## monoclinic HfO2 (P21/c), P on Hf's site, net spin 0 μB at charge +1 and 1 μB at charge 0, in a metastable form at charge +1
hybrid DFT (HSE06) results
remark: one charge is never the lowest (negative U); the carrier changes its orbital on the way; one vibration describes it poorly; the host also self-traps holes; such barriers missed their lab check, and real ones can be far lower
classical h⁺ capture barrier (CCD curve crossing, q_initial = 0): 0.16 eV